DFT results

At the r2SCAN+rVV10 level, Cs2NaP in R3m shows a calculated smallest valence-to-conduction band separation at the same k-point of 0.95 eV.
At the r2SCAN+rVV10 level, NiMnI4 in R-3m shows a magnetic moment per atom of 0.5 μ_B/atom.
According to DFT-r2SCAN, Pr3ScBi5 in P63/mcm (remark: 4f moments left out) has a magnetic moment per atom of 0.0 μ_B/atom.
According to DFT-PBE, Eu4H3Cl5 in P-42m has a maximum local magnetic moment of 6.68 Bohr magnetons, a μ_0M of 1.29 T and an energy advantage of parallel spin alignment over the best alternative arrangement of 1 meV per magnetic atom.
According to DFT-r2SCAN, NaTlTe2 in I-42d has a magnetic moment per atom of 0.0 μ_B/atom.
At the DFT-PBE level, La2Pd9Al8 in R-3m shows a crystal density of 7.37 g/cm^3, an energy relative to competing phases of 74 meV per atom, an E_coh per atom of 4.46 eV/atom and a density of states at the Fermi level of 0.54 per eV per atom.
According to an optimally tuned hybrid (PBE-based), RbAgO2 in Cmcm has a tuned short-range Hartree–Fock exchange fraction of 17.7 % and a ⟨r²⟩ − ⟨r⟩² of the Wannier function used for tuning of 1.04 Å².
At the DFT-r2SCAN level, K2MnSiSe4 in I-42m shows a formation energy per atom of -1.1 eV/atom.